{"compound": "Rb₂ZrAs₂", "space_group": "Ibam, #72", "method": "r2SCAN+rVV10", "heat of formation [eV per atom]": -0.85}
{"compound": "ThV₂Al₂₀", "space_group": "Fd3̄m, #227", "method": "r2SCAN", "heat of formation [eV per atom]": -0.22}
{"compound": "xenotime-type scandium arsenate", "method": "r2SCAN", "heat of formation [eV per atom]": -2.47}
{"compound": "Ag₂InTaTe₄", "space_group": "I4̄2m, #121", "method": "r2SCAN+rVV10", "heat of formation [eV per atom]": -0.08}
{"compound": "Li₃MnOF₃", "space_group": "P4/nmm, #129", "method": "r2SCAN", "heat of formation [eV per atom]": -2.81}
{"compound": "YPd₂Ga₃", "space_group": "P6/mmm, #191", "method": "r2SCAN", "heat of formation [eV per atom]": -0.79}
{"compound": "α-magnesium orthosilicate", "method": "r2SCAN", "heat of formation [eV per atom]": -3.08, "experiment": "formation enthalpy -2178 kJ/mol (forsterite, 298 K)"}
{"compound": "Sr2PdH3", "space_group": "Immm", "method": "r2SCAN", "heat of formation [eV per atom]": -0.57}
{"compound": "Rh₂IrZnAl₂", "space_group": "P4/mmm, #123", "method": "r2SCAN", "heat of formation [eV per atom]": -0.94}
{"compound": "YCH", "space_group": "C2/m, #12", "method": "r2SCAN", "heat of formation [eV per atom]": -0.60}
{"compound": "Zr₂CoH₅", "space_group": "P4/ncc, #130", "method": "r2SCAN", "heat of formation [eV per atom]": -0.47}
{"compound": "AgGaGeS4", "space_group": "I-4", "method": "r2SCAN+rVV10", "heat of formation [eV per atom]": -0.53}
{"compound": "Cs₄BeSb₂", "space_group": "R3̄m, #166", "method": "r2SCAN+rVV10", "heat of formation [eV per atom]": -0.52}
{"compound": "LiLu₂S₄", "space_group": "Fd3̄m, #227", "method": "r2SCAN", "heat of formation [eV per atom]": -1.86}
{"compound": "YZn₂Al", "space_group": "Fm3̄m, #225", "method": "r2SCAN", "heat of formation [eV per atom]": -0.32}
{"compound": "Ca₂Tl₅Bi", "space_group": "I4/mmm, #139", "method": "r2SCAN", "heat of formation [eV per atom]": -0.34}